Q: What does LAK on r2SCAN geometries give for a Ga atom (bonded to 4 O; 2.58 Å from the defect) at an O vacancy (charge +2; the missing O was bonded to 1 In and 2 Ga; nearest metals In at 2.5 Å, Ga at 2.6 Å, Ga at 2.8 Å, Zn at 3.3 Å and Zn at 3.3 Å) in amorphous InGaZnO4 of low density (4.75 g/cm³) (remark: such values missed their lab check; a learned potential made the glass)?
A: The C_Q(⁷¹Ga) is 27.0 MHz.

Task: estimate the r2SCAN meta-GGA result for a Ga atom (bonded to 4 O; 3.90 Å from the defect) at an O vacancy holding one H (charge -1; as H on metal; the missing O was bonded to 3 Ga; nearest metals Ga at 1.6 Å, Ga at 1.6 Å, Ga at 2.1 Å, Ga at 3.3 Å and Ga at 3.4 Å) in amorphous Ga2O3 (remark: such values missed their lab check; a learned potential made the glass; metals trap two of the electrons, and in HSE06 such forms are almost never as stable as charge +1).
Answer: C_Q(⁷¹Ga) 33.8 MHz and asymmetry parameter of the nuclear quadrupole interaction 0.23